Simulation summary

| Crystal | Space group | Method | Result |
|---|---|---|---|
| Ba₂PuO₆ | C2/m, #12 | DFT-r2SCAN | Pu magnetic moment 1.17 μ_B |
| C₉H₄ClNO₄ | P2₁/c, #14 | r2SCAN+rVV10 | calculated E_gap 2.22 eV |